the potassium lithium fluoride K3Li2F7 (P2/m) was studied in r²SCAN, where its mean Bader effective charge QB of K equals 0.89 e, its mean Bader effective charge QB of Li equals 0.91 e and its mean Bader effective charge QB of F equals -0.64 e.
Within r2SCAN+rVV10, HgInIBr4 (C2/m) is found to have a mean Bader effective charge QB of Hg of 0.60 e, a mean Bader effective charge QB of In of 1.45 e, a mean Bader effective charge QB of I of -0.14 e and a mean Bader effective charge QB of Br of -0.48 e.
CaMgCu intermetallic (P-62m) was studied in r²SCAN, where its spectral reflectance R(λ) at 450 nm equals 61 %, its spectral reflectance R(λ) at 550 nm equals 73 %, its spectral reflectance R(λ) at 633 nm equals 80 % and its spectral reflectance R(λ) at 650 nm equals 81 %.
Within r²SCAN, La2Zr3Sn4 intermetallic (P21/c) is found to have a net spin moment with SOC of 1.91 μB per formula unit.